| Formula | Symmetry | System | Functional | Result |
|---|---|---|---|---|
| triclinic Ba3HgMn4S8O32 | P1 | - | r²SCAN+U | net magnetic moment μ 0.21 μ_B/atom |
| monoclinic GaCsSe2 | C2/c | - | HSE06 hybrid DFT | calculated smallest direct gap 3.53 eV; calculated band gap in the presence of spin-orbit coupling 3.50 eV |
| Sr39LaCu15HgO64 | P1 | - | r²SCAN+U | calculated VBM–CBM gap 0.23 eV |
| monoclinic Pt23OsCo24 | Cm | - | r2SCAN meta-GGA | heat of formation -0.11 eV per atom |
| orthorhombic TcMo17S36 | Amm2 | - | r²SCAN+rVV10 | max. atomic moment 0.41 Bohr magnetons; saturation magnetization 0.00 T; energy gain of the FM state over the most stable alternative spin configuration -5 meV per magnetic atom |
| trigonal Al13AsP10Se3 | P3 | Si dopant on a P site | the study of a defect (r²SCAN+rVV10, against HSE06's band edges, with one trapped carrier's self-interaction removed) | ΔHf of the defect at EF = E_VBM + Eg/2 in its most favorable growth limit 0.71 eV |
| rhombohedral InScNa2S4 | R-3m | - | the study of doping limits (r²SCAN, against HSE06's band edges) | p-type doping limit relative to the valence band maximum 0.35 eV; n-type doping limit (E_CBM − EF) 0.32 eV; larger of the doping-limit offsets EC − E_lim(n) and E_lim(p) − EV 0.35 eV |
| monoclinic WBa2O2N2 | P21/c | - | G0W0 from r²SCAN | calculated Eg (G0W0) 4.61 eV |
| Mg2HfN3 | C2/m | - | r2SCAN meta-GGA | heat of formation -1.21 eV per atom |
| trigonal magnesium bismuthate | P-31m | - | r2SCAN meta-GGA | heat of formation -1.28 eV per atom |
| cubic Y4Si3 | I-43d | - | r²SCAN+rVV10 | elastic shear modulus 49 GPa; Young modulus 120 GPa |
| orthorhombic Ir3CoMo4 | Pmm2 | - | r2SCAN meta-GGA | net magnetic moment μ 0.00 μ_B/atom |
| ZrSn2 | Fddd | (100) surface | r2SCAN meta-GGA | work function φ 4.42 eV |
| tetragonal Ga5CoTi | I4/mmm | - | r2SCAN meta-GGA | heat of formation -0.30 eV per atom |
| triclinic Ti3CoO7 | P-1 | - | r2SCAN meta-GGA | O₂ evolution overvoltage 0.55 V; ΔG_O* − ΔG_OH* 1.30 eV; ΔG_OH* 1.39 eV; absolute deviation of the OH* → O* reaction free energy from 1.6 eV 0.30 eV |
| hexagonal Fe3Ta | P63/mmc | - | r2SCAN meta-GGA | cell volume per atom 13.0 Å³ per atom |